{"compound": "C2H5F6N2Bi", "space_group": "P2_1/c", "method": "r²SCAN+D3(BJ)", "mean electron effective mass [m_e]": 2.00}
{"compound": "M'-LuTaO4", "space_group": "P2/c", "system": "+2% (100) biaxial strain, out-of-plane dimension fixed", "method": "DFT (PBEsol)", "mean electron effective mass [m_e]": 2.00}